Calculated properties

At the DFT-PBEsol level, the band of the Hf-N stretch of N bonded to two C and Hf (mixed with the N-C stretch of CH3 bonded to N; one mode per cell) at the reacting site before the step (O)2Hf(NEtMe)2* + H2O → (O)2Hf(NEtMe)(OH)* + HNEtMe (earlier: Hf(NEtMe)4 binds at O-H and loses NEtMe as HNEtMe, then the grafted group loses NEtMe as HNEtMe to another O-H) on a-SiO₂ surface at a coverage of 4.1 OH/nm² (lateral cell size 1.5 nm²) (remark: not checked against measurements; one small patch, and a learned potential made the glass) shows an IR band intensity per simulation cell (electric field along the surface normal) of 12 km/mol.